First-principles data

Q: What does r2SCAN+rVV10 give for WCl5 adsorbed on Co (0001), bare (0.84 nm² supercell) (remark: its electronic state is in doubt)?
A: The nearest-neighbor distance from the molecule's W to surface Co is 2.46 Å, the nearest-neighbor distance from the molecule's Cl to surface Co is 2.32 Å, the relative lengthening of the molecule's most elongated W-Cl bond upon adsorption is 12 % and the net Bader charge on the adsorbed molecule is -1.13 e.